First-principles data

With r2SCAN+rVV10, we obtain for tetragonal Al2InTlAs4 (I-4) a volumetric mass density of 5.46 g/cc, an energy relative to competing phases of 32 meV atom⁻¹ and a cohesive energy per atom of 3.46 eV atom⁻¹.